Calculated properties

r2SCAN+D3 gives non-crystalline Se0.382As0.32Ge0.22Te0.078 (remark: a learned potential made the glass) a formation energy of -0.039 eV/atom. r2SCAN+D3 gives amorphous Ge27Ga6Si6Te51.2Se9.8 (remark: a learned potential made the glass) a formation energy of -0.050 eV/atom. r²SCAN gives non-crystalline silicon strontium magnesium oxynitride (Si0.77Sr0.14Mg0.09O1.423N0.232) (remark: a learned potential made the glass) a formation energy of -2.680 eV/atom. r²SCAN predicts that non-crystalline silicon magnesium oxynitride (Si0.79Mg0.21O1.302N0.325) (remark: a learned potential made the glass) has a formation energy of -2.469 eV/atom. r2SCAN+D3 gives non-crystalline Se0.68Si0.18Ge0.14 (remark: a learned potential made the glass) a formation energy of -0.293 eV/atom. r²SCAN predicts that non-crystalline Si0.52Mg0.48Ox (remark: a learned potential made the glass) has a formation energy of -2.928 eV/atom. r2SCAN+D3 predicts that non-crystalline Se0.433Ge0.31Te0.137Ga0.12 (remark: a learned potential made the glass) has a formation energy of -0.228 eV/atom. r²SCAN gives amorphous Si65Ta35 oxynitride with 11% N (remark: a learned potential made the glass) a formation energy of -2.668 eV/atom. r²SCAN predicts that non-crystalline Si0.5La0.38Al0.07Ti0.05Ox (remark: a learned potential made the glass) has a formation energy of -3.278 eV/atom. r²SCAN predicts that non-crystalline Si0.56Mg0.25Sc0.19Ox (remark: a learned potential made the glass) has a formation energy of -3.064 eV/atom. r²SCAN predicts that amorphous Si74La16Ta10 oxynitride with 35% N (remark: a learned potential made the glass) has a formation energy of -2.303 eV/atom. r²SCAN gives non-crystalline silicon aluminum oxynitride (Si0.8Al0.2O1.289N0.407) (remark: a learned potential made the glass) a formation energy of -2.418 eV/atom. r2SCAN+D3 gives amorphous Ge36Si7Sb5Se43.2Te8.8 (remark: a learned potential made the glass) a formation energy of -0.136 eV/atom. r2SCAN+D3 gives amorphous Ge27Si14Ga7S45.2Se6.8 (remark: a learned potential made the glass) a formation energy of -0.352 eV/atom. r²SCAN gives non-crystalline silicon strontium titanium oxynitride (Si0.76Sr0.15Ti0.09O1.662N0.125) (remark: a learned potential made the glass) a formation energy of -2.847 eV/atom. r²SCAN gives non-crystalline silicon magnesium oxynitride (Si0.8Mg0.2O0.957N0.562) (remark: a learned potential made the glass) a formation energy of -2.136 eV/atom. r2SCAN+D3 gives non-crystalline Se0.59Ge0.19Sb0.13Si0.09 (remark: a learned potential made the glass) a formation energy of -0.232 eV/atom. r²SCAN predicts that non-crystalline Mg0.61Si0.39Ox (remark: a learned potential made the glass) has a formation energy of -2.927 eV/atom. r²SCAN predicts that non-crystalline Si0.66La0.34Ox (remark: a learned potential made the glass) has a formation energy of -3.209 eV/atom. r²SCAN gives non-crystalline Si0.65Y0.35Ox (remark: a learned potential made the glass) a formation energy of -3.203 eV/atom. r²SCAN gives amorphous Si78Ta22 oxide (remark: a learned potential made the glass) a formation energy of -2.911 eV/atom. r2SCAN+D3 gives non-crystalline S0.488Se0.312Ga0.1Si0.1 (remark: a learned potential made the glass) a formation energy of -0.262 eV/atom. r²SCAN gives amorphous Si69Ta31 oxynitride with 29% N (remark: a learned potential made the glass) a formation energy of -2.283 eV/atom. r²SCAN gives amorphous Si70Al18Y12 oxide (remark: a learned potential made the glass) a formation energy of -3.044 eV/atom. r²SCAN predicts that non-crystalline strontium silicon aluminum oxynitride (Sr0.42Si0.37Al0.21O0.784N0.461) (remark: a learned potential made the glass) has a formation energy of -2.402 eV/atom. r²SCAN gives non-crystalline aluminum silicon oxynitride (Al0.59Si0.41O1.157N0.365) (remark: a learned potential made the glass) a formation energy of -2.526 eV/atom. r²SCAN predicts that non-crystalline Al0.57Si0.35Ti0.08Ox (remark: a learned potential made the glass) has a formation energy of -3.033 eV/atom. r2SCAN+D3 predicts that non-crystalline Ge0.35Se0.343Si0.16Te0.147 (remark: a learned potential made the glass) has a formation energy of -0.088 eV/atom. r²SCAN predicts that non-crystalline Ta0.44Al0.26Si0.2Ti0.1Ox (remark: a learned potential made the glass) has a formation energy of -2.993 eV/atom. r²SCAN predicts that non-crystalline Si0.9La0.1Ox (remark: a learned potential made the glass) has a formation energy of -2.982 eV/atom. r2SCAN+D3 gives non-crystalline Se0.54As0.39Sb0.07 (remark: a learned potential made the glass) a formation energy of -0.044 eV/atom. r2SCAN+D3 predicts that amorphous As12Ge6Te50.8Se31.2 (remark: a learned potential made the glass) has a formation energy of 0.043 eV/atom.